Mn3 Ni2 [P4/mmm, no. 123], (110) facet, 7.8 Å film
functional: AM05
density of states N(E) averaged over approximately E<sub>F</sub> ± 0.2 eV: 0.761 states/eV per atom
largest on-site spin moment: 4.211 μ_B

AgCuAl3 [P-3m1]
functional: BLYP
density of states N(E) averaged over approximately E<sub>F</sub> ± 0.2 eV: 0.284 states/eV per atom

VPd2, (100) film, about 12 Å thick, with Pt for the outermost Pd
functional: vdW-DF2
density of states N(E) averaged over approximately E<sub>F</sub> ± 0.2 eV: 0.985 states/eV per atom

Fe2 Mn1 Ni2 [R-3m, no. 166], (0001) facet, 8.0 Å film
functional: BEEF-vdW
density of states N(E) averaged over approximately E<sub>F</sub> ± 0.2 eV: 1.058 states/eV per atom
spin polarisation near the Fermi level: -74.52 %
largest on-site spin moment: 3.301 μ_B

Sc6Zr2O [C2/m], (100) surface, 17.4 Å film
functional: DFT (LDA)
density of states N(E) averaged over approximately E<sub>F</sub> ± 0.2 eV: 1.312 states/eV per atom

Ti5IrGa2 [I4/mmm], (100) surface, 4.5 Å film
functional: DFT-HSE06
density of states N(E) averaged over approximately E<sub>F</sub> ± 0.2 eV: 0.639 states/eV per atom

TaIrSi [Pnma], (110) surface, 4.9 Å film
functional: DFT-r2SCAN
density of states N(E) averaged over approximately E<sub>F</sub> ± 0.2 eV: 0.494 states/eV per atom

Ir4 Mg1 Sc5 [P4/mmm, no. 123], (110) facet, 4.4 Å film
functional: optB88-vdW
remark: doubtful
density of states N(E) averaged over approximately E<sub>F</sub> ± 0.2 eV: 0.703 states/eV per atom

La1 Ni1 Rh1 Si2 [I-4m2, no. 119], (100) facet, 4.1 Å film
functional: DFT-PBEsol
density of states N(E) averaged over approximately E<sub>F</sub> ± 0.2 eV: 0.841 states/eV per atom

Au1 Ca2 Ga1 [P4/mmm, no. 123], (110) facet, 5.0 Å film
functional: DFT-HSE06
remark: doubtful
density of states N(E) averaged over approximately E<sub>F</sub> ± 0.2 eV: 0.324 states/eV per atom

Cu1 Sb2 Yb1 [P4/nmm, no. 129], (101) facet, 11.7 Å film
functional: HISS
density of states N(E) averaged over approximately E<sub>F</sub> ± 0.2 eV: 0.323 states/eV per atom

NaFeP [P4/nmm]
functional: r2SCAN+rVV10
density of states N(E) averaged over approximately E<sub>F</sub> ± 0.2 eV: 0.368 states/eV per atom

Ba2Sc2Sb2P [I4/mmm], (100) surface, 12.3 Å film
functional: DFT-PBEsol
density of states N(E) averaged over approximately E<sub>F</sub> ± 0.2 eV: 0.734 states/eV per atom

iridium oxide [P4<sub>2</sub>/mnm, no. 136], (100) facet, 9.0 Å film
functional: DFT-PBEsol
density of states N(E) averaged over approximately E<sub>F</sub> ± 0.2 eV: 0.717 states/eV per atom

Ga1 Ni6 Zn8 [R-3, no. 148], (10-11) facet, 11.1 Å film
functional: r2SCAN+rVV10
density of states N(E) averaged over approximately E<sub>F</sub> ± 0.2 eV: 0.503 states/eV per atom

VRuNiGa [I-4m2], (100) surface, 3.8 Å film
functional: DFT-HSE06
density of states N(E) averaged over approximately E<sub>F</sub> ± 0.2 eV: 0.390 states/eV per atom

Hf1 Po1 [Fm-3m, no. 225], (001) facet, 8.9 Å film
functional: DFT-r2SCAN
remark: doubtful
density of states N(E) averaged over approximately E<sub>F</sub> ± 0.2 eV: 1.411 states/eV per atom

Au5 Ga2 Ge2 [C2/m, no. 12], (110) facet, 10.5 Å film
functional: r2SCAN+SOC
density of states N(E) averaged over approximately E<sub>F</sub> ± 0.2 eV: 0.329 states/eV per atom

Br1 Ca2 Fe1 O3 [P4/nmm, no. 129], 2D slab, 1 layer
functional: r2SCAN+rVV10
remark: not the ground state
density of states N(E) averaged over approximately E<sub>F</sub> ± 0.2 eV: 0.085 states/eV per atom
spin polarisation near the Fermi level: -25.47 %
largest on-site spin moment: 3.753 μ_B

Nb4Ru5Ir [P-1], (001) surface, 12.2 Å film
functional: DFT (LDA)
density of states N(E) averaged over approximately E<sub>F</sub> ± 0.2 eV: 0.885 states/eV per atom

Ir8 Mg1, thin (110)-oriented layer, about 12 Å thick ({100} on the underlying cubic axes), with Pt for the outermost Ir
functional: DFT-HSE06
density of states N(E) averaged over approximately E<sub>F</sub> ± 0.2 eV: 0.822 states/eV per atom

Cu1 Ti1 Zr2, thin (110)-oriented layer, about 11 Å thick
functional: r2SCAN-L
density of states N(E) averaged over approximately E<sub>F</sub> ± 0.2 eV: 1.275 states/eV per atom

IrCo2Al [P4/mmm], (110) surface, 3.7 Å film
functional: DFT-PBEsol
density of states N(E) averaged over approximately E<sub>F</sub> ± 0.2 eV: 1.267 states/eV per atom
spin polarisation near the Fermi level: -40.21 %
largest on-site spin moment: 1.159 μ_B

CaMgIn [P4/nmm]
functional: rVV10
remark: doubtful
density of states N(E) averaged over approximately E<sub>F</sub> ± 0.2 eV: 0.446 states/eV per atom